HSE06+D3(BJ) run on Cu2MoBr6 in #148, 2D form, 1 layer (remark: doubtful) finished: electron affinity (EA) = 6.2 eV
HSE06 run on (100)-oriented La2FeAlO6 surface in #87, 8.1 Å film (remark: not the ground state) finished: electron affinity (EA) = 3.2 eV